Computed values

| Crystal | Symmetry | Theory | Result |
|---|---|---|---|
| SmPd2Ga2 | I4/mmm, tetragonal | r²SCAN | G 22.9 GPa; E 64.0 GPa; Poisson's ratio ν 0.40; ρ 8.97 g/cc; bulk modulus of elasticity 104 GPa; elastic anisotropy index Aᵁ 2.1 |
| LaY6In | P4/mmm, tetragonal | r²SCAN | ε2^inter(0.5 eV) 61; ε2^inter(0.75 eV) 54; ε2^inter(1 eV) 42; ε2^inter(1.25 eV) 33; ε2^inter(1.5 eV) 25; ε2^inter(2 eV) 16 |
| CaY3Si8 | P-4m2, tetragonal | r²SCAN | unscreened Drude ħω_p 4.69 eV; lowest principal unscreened plasma frequency 3.45 eV; lowest plasmon excitation energy 15.74 eV; plasmonic quality factor −ε1/ε2 at 633 nm 0.21; solar absorptance at zero transmittance 38 %; T_lum (film thickness 10 nm) 24 % |
| At3Cl2 | P1, triclinic | r²SCAN+rVV10 | atomic volume 42 Å^3/atom |
| half-Heusler LiZnN | - | r²SCAN shifted to the HSE06 gap | long-wavelength index of refraction 2.37; optical dielectric constant 5.62; optical constant n at 589 nm 2.64; direct absorption onset at α = 1 μm⁻¹ 1.91 eV; calculated blueshift of the absorption onset from the bandgap 0.01 eV; direct absorption onset at α = 10 μm⁻¹ 2.85 eV |
| ScNi5B2 | Immm, orthorhombic | r²SCAN | reflectance at 450 nm 57 %; reflectance at 550 nm 61 %; reflectance at 633 nm 65 %; reflectance at 650 nm 65 % |
| RbAg2F7 | C2/c, monoclinic | r²SCAN shifted to the HSE06 gap | refractive index (589 nm, nearly ⊥ ab plane) 1.59; refractive index for 589 nm light polarised parallel to the b-axis 1.88; RI at 589 nm (vibration direction 5° from a) 1.93 |
| LaYO2Br2 | P4mm, tetragonal | r²SCAN+rVV10 shifted to the HSE06 gap | refractive index perpendicular to the c axis at 589 nm 2.07; refractive index at 589 nm for light polarized along c 2.00 |
| BaHfCuAs3 | Cmcm | r²SCAN | closest Cu–As contact distance 2.40 Å; closest Hf–As contact distance 2.70 Å; closest Ba–As contact distance 3.19 Å |
| Rb2PbI2F2 | I4/mmm | r²SCAN+rVV10 | mean atoms-in-molecules (AIM) charge on Rb 0.84 e; mean atoms-in-molecules (AIM) charge on Pb 1.35 e; mean atoms-in-molecules (AIM) charge on I -0.69 e; mean atoms-in-molecules (AIM) charge on F -0.83 e |
| SrGa4Te7 | Pmn21, orthorhombic | r²SCAN+rVV10 | strontium electric field gradient (Vzz) -3.55 ×10²¹ V/m²; strontium electric field gradient (EFG) asymmetry parameter 0.57; magnitude of e²qQ/h at the Sr site 26.2 MHz; highest pure quadrupole resonance frequency of strontium 4.24 MHz |
| K2SrHgF8 | P2/m, monoclinic | HSE06 | calculated E_gap 1.4 eV |
| La4RuAg | F-43m, cubic | r²SCAN | elastic stiffness C11 61.5 GPa; elastic stiffness C12 42.6 GPa; elastic stiffness C44 9.0 GPa |
| BiCrO3 | C2/c | r²SCAN+U shifted to the HSE06 gap | refractive index for 589 nm light polarised parallel to the b-axis 2.53; RI at 589 nm (vibration direction 30° from a) 2.58; refractive index n for 589 nm light polarised at 48° to the c axis 2.58 |
| WAl6 | Cmcm, orthorhombic | r²SCAN | mean imaginary part of the interband dielectric function from 800 to 2500 nm 26 |
| Na2PtF6 | P321, trigonal | r²SCAN | cohesive energy per atom with spin-orbit coupling (SOC) 3.72 eV per atom |